Calculated properties

crystal & space group & case & method & remark & result \\
\hline
gas-phase abstraction Rh(EtCp)(CO)2 + Cl → Rh(cyclo[C(CH2CH2)CHCHCHCH])(CO)2 + HCl & - & - & PBE0-D3(BJ)//ωB97X-D3(BJ) & the same calculation in ωB97M-V missed its lab check on activation energies; the saddle lies below the separated products & activation enthalpy at 298 K (from separated reactants, doublet path) -35.0 kJ/mol \\
amorphous multicomponent oxide with In, Ga and Zn cations in a mole ratio of 10:1:1 & - & In atom (bonded to 5 O; 3.45 Å from the defect) at interstitial H (charge -1; as a hydroxyl; nearest metals In at 2.6 Å, In at 2.6 Å, In at 2.7 Å, In at 2.8 Å and In at 3.1 Å) & DFT-r2SCAN & such values missed their lab check, which had only other elements; a learned potential made the glass; it may ionize in a larger cell; metals trap two of the electrons, and in HSE06 such forms are almost never as stable as charge +1 & quadrupole coupling C_Q of ¹¹⁵In 247 MHz; field-gradient asymmetry η 0.81 \\
α-cristobalite SiO$_{2}$(101) at a hydroxyl coverage of 4.9 nm⁻² (one OH per silanol Si) & - & reaction Mg-O-H* + GaMe3 → Mg-O-GaMe2* + CH4 (next cycle's ligand exchange; following O-H* + MgCp2 → O-Mg(C5H5)* + CpH and then O-Mg(C5H5)* + H2O → O-Mg(OH)* + CpH; the grafted Mg is bonded to two O and one OH of the surface), 1.63 nm² supercell & rev-vdW-DF2//r2SCAN+rVV10 & r2SCAN+rVV10 missed its lab check on barriers; a higher saddle may lie on the way; the starting surface has a lower form & activation barrier (from the adsorbed state) 1.16 eV; transition-state energy (relative to the separated reactants) 0.11 eV; reverse barrier (from the adsorbed products) 1.37 eV \\
substitutional chlorine impurity (Cl_O) in amorphous In-Ga-Zn-O of composition In:Ga:Zn = 5:1:3 & - & avg. over sites & HSE06 (relaxed in HSE06) & a learned potential made the glass; not checked against measurements; a lower hop is often missed; one hop doesn't show how mobile it is & lowest single-hop barrier (charge +1, Cl moves to another place) 1.27 eV \\
TiN/o-Hf$_{0.5}$Zr$_{0.5}$O$_{2}$/TiN stack in short circuit ((001)-oriented Pca2_1 film, N-terminated (111) electrodes) & - & 8 cation planes thick, ordered alloy, rock-salt TiN strained to fit the film, abrupt single-domain model, polarization counted from cubic fluorite, with 1/2 O added and 1/2 H added for each outermost cation at its top interface, polarized toward the top interface, planes counted from the interface that the polarization points away from & r2SCAN+rVV10 & not checked against measurements; an electrode reconstructed & density of states at the Fermi level in cation plane 1 0.00030 per eV per cation; density of states at the Fermi level in cation plane 2 1.7e-05 per eV per cation; density of states at the Fermi level in cation plane 3 1.2e-06 per eV per cation; density of states at the Fermi level in cation plane 4 1.1e-07 per eV per cation; density of states at the Fermi level in cation plane 5 2.7e-07 per eV per cation; density of states at the Fermi level in cation plane 6 2.9e-06 per eV per cation \\
amorphous Ga-Zn oxide (Ga:Zn = 1:5) & - & O atom (bonded to 1 Ga and 2 Zn; 2.56 Å from the defect) at an O vacancy holding one H (charge -1; as H on metal; the missing O was bonded to 1 Ga and 3 Zn; nearest metals Ga at 1.7 Å, Zn at 1.8 Å, Zn at 2.3 Å, Zn at 2.6 Å and Zn at 3.1 Å) & DFT-r2SCAN & not checked against measurements; a learned potential made the glass; it may ionize in a larger cell; metals trap two of the electrons, and in HSE06 such forms are almost never as stable as charge +1; without the cell's charged background, about 0.2 eV higher per unit of positive charge; with the core hole its sign may differ & initial-state O 1s binding-energy shift (relative to its element's mean in the defect-free film) -0.51 eV; initial-state O 1s binding-energy shift (relative to the same atom without the defect) -0.19 eV \\
zinc-blende gallium monophosphide & F-43m & interstitial hydrogen atom neighboring a cadmium substitutional on gallium ($\mathrm{H_{i}}$–$\mathrm{Cd_{Ga}}$), charge-state-specific ground-state geometry & DFT-HSE06 & it may have changed its form; not checked against measurements & change in formation energy at -2% biaxial strain in the (001) plane in the most favourable orientation (charge 0) 190 meV \\
CoSi2 & Fm-3m & O migration by the interstitial mechanism, under 1 bar of O2, as if the solution stayed dilute and no compound formed & PBEsol + harmonic transition-state theory on rescaled r2SCAN geometries and vibrations & not checked against measurements; one saddle of the network is mostly a move of host atoms, with an assumed prefactor; one hop wasn't confirmed by a DFT saddle, so a barrier may be higher; beyond the dilute limit, so only a formal value & log10 of the permeability in atoms/(m s) (100 °C) 18.1; log10 of the permeability in atoms/(m s) (400 °C) 18.2; log10 of the permeability in atoms/(m s) (800 °C) 18.3 \\